Simulation summary

compound & space group & case & theory & remark & result \\
\hline
Gd-doped m-Hf0.5Zr0.5O2 (P21/c), 6.25 cat% Gd, with 1.56% compensating O vacancies & - & clamped to the polar phase's (001) plane at -3% biaxial strain, in its own lowest orientation, one quasi-random Hf15Zr15Gd2O63 cell & r2SCAN+rVV10 & - & mean Z* of Gd 3.97 e; mean Z* of Hf 5.16 e; mean Z* of Zr 5.25 e; mean Z* of O -2.60 e \\
abstraction reaction GaF3 + CH3 → GaF2 + CH3F in the gas phase & - & - & PW6B95-D3(BJ)//ωB97X-D3(BJ) & - & ΔH_rxn at 298 K 34.9 kJ/mol \\
amorphous In-Ga oxide (In:Ga = 1:2) & - & In atom (bonded to 5 O at 2.07 to 2.21 Å), defect-free, quenched sample 2 & r2SCAN with semicore states & such values missed their lab check, which had only other elements; a learned potential made the glass & quadrupole coupling constant C_Q of ¹¹⁵In -208 MHz \\
twin boundary on (113) in the C54 phase of TiSi2 & - & with a the shortest axis and c the longest & PBEsol & not checked against measurements & work of separation, W_sep 3.29 J m⁻² \\
a-SiO2 with a surface OH coverage of 4.1 per nm² & - & reaction [C2H3O2]* + Ru(chd)(CO)3 → [C2H3O2]Ru(chd)(CO)2* + CO (Ru(chd)(CO)3 = tricarbonyl(1,3-cyclohexadiene)ruthenium) at a full inhibitor layer of acetic acid (bound by AcOH + OH* → C2H3O2* + H2O; 3.4 per nm²), 1.45 nm² cell & HSE06-D3(BJ)//r2SCAN+rVV10 & not checked against measurements; from a constrained structure, not a true saddle; one patch of a glass that a learned potential made; the slab has a lower form & ΔETS (vs. separated reactants) 1.08 eV; activation energy Ea referenced to the adsorbed state 1.83 eV \\
clean Si(001)-2×1 with one As atom just underneath the site & - & reaction Si2H6(g) → Si2H5* + H* (dissociative adsorption) at the two atoms of one dimer (bare Si and bare Si), 2.36 nm² cell & transition-state theory on HSE06-D3(BJ)//r2SCAN+rVV10 & r2SCAN+rVV10 missed its lab check on barriers; a lower path may exist; its electronic state is in doubt & log10 of the reaction rate per free site in s⁻¹ from the gas at 1 Torr and 400 °C 3.0; log10 of the reaction rate per free site in s⁻¹ from the gas at 1 Torr and 600 °C 2.8; log10 of the reaction rate per free site in s⁻¹ from the gas at 1 Torr and 800 °C 2.7; log10 of the reaction rate per free site in s⁻¹ from the gas at 1 Torr and 1000 °C 2.7; log10[k(400 °C)/s⁻¹], starting from the adsorbed state 8.6; log10[k(600 °C)/s⁻¹], starting from the adsorbed state 9.5 \\
GaN(0001) with 75% of the surface Ga atoms bearing OH and 25% bearing H2O & - & aniline adsorbed, 1.05 nm² cell & ωB97M-V//r2SCAN+rVV10 & not checked against measurements; the polar slab has an unscreened field; the slab has a lower form & E_ads of the molecule (negative = bound) -0.72 eV \\
gaseous ZnF(acac)⁻ & - & doublet, anion of: (acetylacetonato)fluorozinc & ωB97X-D3(BJ) & - & Hirshfeld atomic charge of Zn 0.54 e; Hirshfeld atomic charge of F -0.47 e; Hirshfeld charge on the acac ligand -1.08 e; Hirshfeld spin density on Zn 0.01; Hirshfeld spin density on F 0.00; Hirshfeld spin population on the acetylacetonato ligand 0.99 \\
amorphous InGaZnO4 of low density (5.53 g/cm³) & - & In atom (with a share of the trapped electrons; neighbours O at 2.09, 2.23, 2.31 and 2.42 Å; nearest metal Zn at 2.79 Å; 1.69 Å from the defect) at an O vacancy holding one H (charge -1; as H on metal; the missing O was bonded to 2 In and 1 Zn; nearest metals Zn at 1.7 Å, In at 1.7 Å, In at 2.3 Å, Zn at 3.2 Å and In at 3.3 Å) & LAK ΔSCF on r2SCAN geometries & not checked against measurements; a learned potential made the glass; metals trap two of the electrons, and in HSE06 such forms are almost never as stable as charge +1; without the cell's charged background, about 0.2 eV higher per unit of positive charge & ΔBE(In 3d) relative to the In mean in the defect-free film -0.51 eV \\
diamond cubic elemental silicon & #227 & substitutional oxygen (O_Si), in its lowest form at each charge & r2SCAN & - & relaxation volume for q = +1, EF at the VBM -4.8 Å^3; relaxation volume in charge state +1 with the Fermi level at the conduction band minimum -7.7 Å^3; (dE_f/dε_∥)_min over orientations, (001) biaxial strain, tension positive, q = +1, EF = E_VBM -16 meV/%; maximum dE_f/dε over defect orientations for biaxial tensile strain in the (001) plane, q = +1, EF at the VBM 142 meV/%; dE_f/dε for uniaxial stress ∥ [110] (ε > 0 in tension, q = +1, EF = E_VBM, min. over orientations) -7 meV/%; maximum strain derivative of the defect formation energy over orientations, uniaxial tension along [110], charge state +1, Fermi level at the VBM 122 meV/% \\
Ni(CH3CH(CH3)NC(CH2)NCH(CH3)CH3)(iPr-amd) adsorbed on Ni/Si-terminated NiSi(111) & - & iPr-amd: N,N'-diisopropylacetamidinate & r2SCAN+rVV10//rev-vdW-DF2 & the same calculation in rev-vdW-DF2 missed its lab check; some starts fell apart, so it may be short-lived & reaction energy to form it from solid nickel and gaseous CH4, NH3 and H2 12.26 eV \\
reaction Rh(acac)(CO)2(g) + 19/4 O2(g) → Rh(s) + 3 CO2(g) + 4 CO(g) + 7/2 H2O(g) & - & acac: acetylacetonate & CCSD(T) with measured sublimation enthalpies & - & ΔHr at 298 K -19.18 eV \\
O vacancy near the interface of amorphous Al2O3 on cubic bixbyite In2O3(001) & - & 7.2 Å into the bixbyite In2O3 from interface 2, total charge 0, reaction: the O vacancy + H2 → 2 H on its cations & RPBE + transition-state theory with a kT/h prefactor & one path at one site in one model; an end point may not be fully relaxed; not checked against measurements & log10(k_reverse [s⁻¹]) at 125 °C, incl. ZPE 0.0; log10(k_reverse [s⁻¹]) at 400 °C, incl. ZPE 5.5 \\
a Ga dangling bond (backed by three N) with added H near the interface of SiO2 on the polar faces of Al0.25Ga0.75N & - & 0.5 Å into the Al0.25Ga0.75N from interface 1, the metal face, (0001), of Al0.25Ga0.75N against SiO2 & HISS & one site in one model; a lower structure may be missing; not checked against measurements & H binding energy at fixed charge state q = 0 (free-atom reference, positive = bound) 3.44 eV; E_bind(H) (isolated-atom reference, exothermic positive, EF = E_CBM of Al0.25Ga0.75N) 3.10 eV \\
single gas-phase pair of neutral Si and Zn atoms & - & lowest electronic state found, spin-unrestricted & scalar-relativistic MP2 & unlike r2SCAN's & 2M_S at R = 0.7 Å 2 \\
gas-phase metathesis Ni(C3H5)(C5H5) + SiH2Cl2 → NiH(C5H5) + SiHCl2CH2CHCH2 & - & - & ωB97X-D3(BJ) & - & length of the reacting Ni–C bond in the first reactant 1.94 Å; first-reactant Mayer bond order for the Ni–C bond that undergoes reaction 1.96; net charge on the Ni atom in reactant 1 by Hirshfeld partitioning 0.10 e; r(Si-H) for the reacting bond of reactant 2 1.47 Å; Si–H Mayer bond order in the second reactant (reacting bond) 0.94; charge on the silicon centre in the second reactant by Hirshfeld partitioning 0.35 e \\
gas-phase oxidative addition Cu(hfac) + Si2H6 → Cu(SiH3)2(hfac) & - & hfac: hexafluoroacetylacetonate & ωB97X-D3(BJ) & - & TS entropy at 298 K and 1 bar relative to separated reactants (singlet pathway, step 2 of 2) -164.2 J/(mol K); zero-point energy contribution to the transition-state enthalpy relative to the separated reactants (singlet pathway, step 2 of 2) 2.0 kJ/mol \\
pyridine adsorbed on bare bixbyite Y2O3(111) & - & coverage 0.52 per nm², intact & r2SCAN+rVV10 & - & electronic adsorption energy ΔE_ads, exothermic negative -1.42 eV \\
gaseous CuF & - & name: copper monofluoride & CCSD(T)//ωB97X-D3(BJ) & - & vertical ionisation energy (VIE) 10.68 eV \\
homoepitaxial Ir cluster of 4 atoms on Ir(111) & - & unreacted with the surface & RPBE & the same calculation in r2SCAN+rVV10 missed its lab check; a larger cell may hold a lower, longer shape & energy of the heaped or upright form less the flat-lying form 0.17 eV \\
reactant complex (RC) for the ligand-exchange reaction IrF6 + BCl3 → IrClF5 + BCl2F in the gas phase & - & quartet & ωB97X-D3(BJ) & - & ΔS(298 K, 1 bar) relative to separated reactants -126.6 J/(mol K); net charge of the first reactant fragment from Hirshfeld population analysis -0.31 e; spin density summed over the first reactant's atoms 2.01 \\
Fe-doped m-HfO2 (P21/c), 12.5 cat% Fe, with 3.12% compensating O vacancies & - & stress-free, one quasi-random Hf28Fe4O62 cell & HSE06 on r2SCAN+rVV10 geometries & not checked against measurements & calculated Eg (counting any defect levels) 3.70 eV \\
I atom transfer from adsorbed SiI3CH2CHCH2 to the Si-terminated CoSi2(111) surface, leaving SiI2CH2CHCH2* & - & - & harmonic transition-state theory on optB88-vdW//rev-vdW-DF2 & the same calculation in rev-vdW-DF2 missed its lab check on barriers & lg(k_fwd/s⁻¹) at 200 °C 7.0; lg(k_fwd/s⁻¹) at 300 °C 8.0; lg(k_fwd/s⁻¹) at 400 °C 8.7; log10 of the backward rate constant in site⁻¹ s⁻¹ at 300 °C and unit coverages -4.0; base-10 logarithm of the reactive sticking coefficient at 300 °C -4.4 \\
gaseous PtCl4 & - & - & ωB97M-V//PBE0-D3(BJ) & - & open-shell broken-symmetry singlet energy relative to the triplet 10.9 kJ/mol \\
gaseous ZrCl3 & - & 10 Pa in 100 Pa of N2 & unimolecular rate theory on r2SCAN-D4//PBE0-D3(BJ) & the same calculation in ωB97M-V missed its lab check on main-group rates; a ground state's spin is unsure & log10 of the upper limit to the total single-step unimolecular decomposition rate in s⁻¹ at 100 °C -56.8; log10 of the upper limit to the total single-step unimolecular decomposition rate in s⁻¹ at 200 °C -42.0; log10 of the upper limit to the total single-step unimolecular decomposition rate in s⁻¹ at 300 °C -32.4; log10 of the upper limit to the total single-step unimolecular decomposition rate in s⁻¹ at 400 °C -25.8 \\
(10-10) facet of LaCl3 & - & reaction La(OiPr)2* + Cl* → La vacancy + LaCl(OiPr)2(g) at a top La atom (originally bonded to 8 Cl), 1.96 nm² cell & r2SCAN+rVV10 & not checked against measurements & E_des of the etch product 5.14 eV \\
the gas-phase ion-pair formation e⁻ + SnCl3(OH) → SnCl2(OH)⁺ + Cl⁻ + e⁻ & - & - & CCSD(T)//ωB97X-D3(BJ) & not checked against measurements & 0 K thermochemical limit for the reaction 8.57 eV \\
aqueous species Fe(NH2OH)3(H2O)3³⁺ & - & octahedral, sextet, ligand bound by 3 O on N, protonated at amine N ×3; ligand, in any protonation state: hydroxylamine & B3LYP-D4/C-PCM with no outer waters & - & bond length from Fe to the ligand's O on N 1.973 Å; Fe–OH2 bond length 2.113 Å \\
a free-standing (001) film of 6 cation layers cut from polar orthorhombic (Pca21) HfO2 & - & polar axis c, with 1 × (O replaced by 2 Cl) on each face per 26 Å² cell, faces named by its polarization as cut & PBEsol on r2SCAN+rVV10 geometries & not checked against measurements & parent bulk phase energy with the monoclinic (P21/c) bulk set to zero 60.0 meV per cation \\
near-interface Ge dangling bond with three Ge back-bonds at Al2O3/Ge(001) & - & 0.7 Å into the Ge from interface 1, the upper (001) face of Ge against Al2O3, total charge 0, reaction: Ge• + H2O → Ge-OH + H & LC-ωPBE & one path at one site in one model; the released atom ends up bonded, not free; not checked against measurements & Ea,rev 0.51 eV \\
Ge-doped rutile TiO2 (1 Ge replacing Ti in 8 formula units) & - & (110) film at +2% biaxial strain, space group Cm, the ideal rutile cell's axes a ≤ b, single domain at 0 K and fixed strain & LDA & the same calculation in r2SCAN+rVV10 missed its lab check; functionals disagree on whether it's polar; for one orientation of the dopants; the soft mode is very sensitive to the pseudopotentials; the cell is polar, so this may be a frozen ferroelectric's response; undoped rutile TiO2 comes out much too soft & average total (electronic + ionic) dielectric constant 315; total (electronic + ionic) out-of-plane dielectric constant 151; a-axis static dielectric constant 232; static dielectric constant along b 232; εc(0) 479 \\
amorphous In2O3 & - & H atom (neighbours In at 1.90 Å (which has 5 O), In at 2.02 Å (5 O); nearest O at 2.52 and 2.56 Å) at interstitial H (charge -1; as H on metal; nearest metals In at 1.9 Å, In at 2.0 Å, In at 2.8 Å, In at 2.8 Å and In at 3.1 Å) & LAK on r2SCAN geometries & such values missed their lab check, which had only other elements; a learned potential made the glass; usually not the lowest form at this charge; includes a lasting rearrangement of the glass; the sign means little, as η is near 1 & NQCC C_Q for ²H 0.034 MHz; EFG tensor asymmetry 0.90 \\